DFT (r2SCAN) run on amorphous multicomponent oxide with In, Ga and Zn cations in a mole ratio of 3:2:1, O atom (bonded to 3 In; to 4 In without the defect; 3.94 Å from the defect) at interstitial H (charge +1; as a hydroxyl; nearest metals Ga at 2.5 Å, In at 2.7 Å, Zn at 2.8 Å, Ga at 3.1 Å and In at 3.1 Å) (remark: such values missed their lab check; a learned potential made the glass; includes a lasting rearrangement of the glass) finished: ¹⁷O quadrupolar coupling constant C_Q = 4.36 MHz, electric-field-gradient (EFG) asymmetry η = 0.27
HSE06 on r2SCAN geometries run on amorphous oxide of Ga and Zn in the atomic ratio 5:1, O atom (bonded to 2 Ga and 1 Zn; 3.64 Å from the defect) at an O vacancy (charge +2; the missing O was bonded to 3 Ga; nearest metals Ga at 1.6 Å, Ga at 2.2 Å, Ga at 2.6 Å, Ga at 3.3 Å and Ga at 3.4 Å) (remark: such values missed their lab check; a learned potential made the glass; includes a lasting rearrangement of the glass) finished: ¹⁷O quadrupolar coupling constant C_Q = 5.15 MHz
HSE06 on r2SCAN geometries run on amorphous multicomponent oxide with In, Ga and Zn cations in a mole ratio of 5:1:3, O atom (bonded to 3 In and 1 Zn at 2.07 to 2.29 Å), non-defective cell, melt-quench realization 6 (remark: such values missed their lab check; a learned potential made the glass) finished: ¹⁷O quadrupolar coupling constant C_Q = 3.96 MHz
DFT (r2SCAN) run on amorphous In-Ga-Zn oxide (In:Ga:Zn = 2:3:1), O atom (bonded to 1 In, 1 Ga and 2 Zn; 3.19 Å from the defect) at interstitial H (charge -1; as a hydroxyl; nearest metals Ga at 2.4 Å, Ga at 2.8 Å, Zn at 2.8 Å, In at 2.9 Å and In at 3.1 Å) (remark: such values missed their lab check; a learned potential made the glass; it may ionize in a larger cell; metals trap two of the electrons, and in HSE06 such forms are almost never as stable as charge +1; includes a lasting rearrangement of the glass) finished: ¹⁷O quadrupolar coupling constant C_Q = -4.93 MHz, electric-field-gradient (EFG) asymmetry η = 0.39
HSE06 on r2SCAN geometries run on amorphous oxide of In and Zn in the atomic ratio 1:2, O atom (bonded to 2 In and 1 Zn; 3.19 Å from the defect) at an O vacancy with one H 2.5 Å away (charge -1; as H on metal; the missing O was bonded to 1 In and 3 Zn; the metals nearest to the vacant site are In at 1.6 Å, Zn at 1.8 Å, Zn at 1.8 Å, Zn at 2.1 Å and In at 3.4 Å) (remark: such values missed their lab check; a learned potential made the glass; it may ionize in a larger cell; metals trap two of the electrons, and in HSE06 such forms are almost never as stable as charge +1) finished: ¹⁷O quadrupolar coupling constant C_Q = 2.73 MHz
DFT (r2SCAN) run on amorphous In-Ga-Zn oxide (In:Ga:Zn = 1:1:2), O atom (bonded to 1 Ga and 2 Zn; 2.35 Å from the defect) at an O vacancy holding two H (charge +2; as one H on metal and a hydroxyl; the missing O was bonded to 1 Ga and 2 Zn; nearest metals Ga at 1.9 Å, Zn at 2.0 Å, Zn at 2.5 Å, Ga at 3.3 Å and Zn at 3.4 Å) (remark: such values missed their lab check; a learned potential made the glass) finished: ¹⁷O quadrupolar coupling constant C_Q = 4.44 MHz, electric-field-gradient (EFG) asymmetry η = 0.33
DFT (r2SCAN) run on amorphous oxide of In and Ga in the atomic ratio 1:5, O atom (bonded to 1 In and 2 Ga; 3.77 Å from the defect) at interstitial H (charge -1; as a hydroxyl; nearest metals Ga at 2.6 Å, Ga at 2.7 Å, Ga at 2.8 Å, Ga at 2.9 Å and Ga at 3.0 Å) (remark: such values missed their lab check; a learned potential made the glass; metals trap two of the electrons, and in HSE06 such forms are almost never as stable as charge +1; includes a lasting rearrangement of the glass) finished: ¹⁷O quadrupolar coupling constant C_Q = -4.86 MHz, electric-field-gradient (EFG) asymmetry η = 0.77
DFT (r2SCAN) run on amorphous In-Ga oxide (In:Ga = 2:1), O atom (bonded to 2 In and 1 Ga at 1.92 to 2.15 Å), defect-free, quenched sample 5 (remark: such values missed their lab check; a learned potential made the glass) finished: ¹⁷O quadrupolar coupling constant C_Q = 3.90 MHz, electric-field-gradient (EFG) asymmetry η = 0.34
HSE06 on r2SCAN geometries run on amorphous In-Zn oxide (In:Zn = 2:1), O atom (bonded to 2 In and 2 Zn; 2.61 Å from the defect) at an O vacancy (charge +2; the missing O was bonded to 4 In; nearest metals In at 2.1 Å, In at 2.3 Å, In at 2.5 Å, In at 2.6 Å and In at 3.3 Å) (remark: such values missed their lab check; a learned potential made the glass) finished: ¹⁷O quadrupolar coupling constant C_Q = 3.95 MHz
HSE06 on r2SCAN geometries run on amorphous Ga-Zn oxide (Ga:Zn = 1:1), O atom (bonded to 2 Ga and 1 Zn; 3.08 Å from the defect) at interstitial H (charge -1; as H on metal; nearest metals Zn at 1.7 Å, Zn at 1.7 Å, Zn at 3.2 Å, Ga at 3.3 Å and Ga at 3.3 Å) (remark: such values missed their lab check; a learned potential made the glass; usually not the lowest form at this charge) finished: ¹⁷O quadrupolar coupling constant C_Q = -5.01 MHz
DFT (r2SCAN) run on amorphous oxide of In and Ga in the atomic ratio 1:1, O atom (bonded to 3 In and 1 Ga at 1.89 to 2.37 Å), non-defective cell, melt-quench realization 8 (remark: such values missed their lab check; a learned potential made the glass) finished: ¹⁷O quadrupolar coupling constant C_Q = -2.30 MHz, electric-field-gradient (EFG) asymmetry η = 0.38
HSE06 on r2SCAN geometries run on glassy Ga2O3, O atom (bonded to 3 Ga; 2.89 Å from the defect) at an O vacancy (charge +2; the missing O was bonded to 3 Ga; nearest metals Ga at 2.1 Å, Ga at 2.1 Å, Ga at 2.2 Å, Ga at 3.1 Å and Ga at 3.1 Å) (remark: such values missed their lab check; a learned potential made the glass) finished: ¹⁷O quadrupolar coupling constant C_Q = 5.93 MHz